Simulation summary

According to r2SCAN+U, tetragonal CuBe4O5 (space group P-4m2) has a lowest optical phonon frequency of 23 cm⁻¹.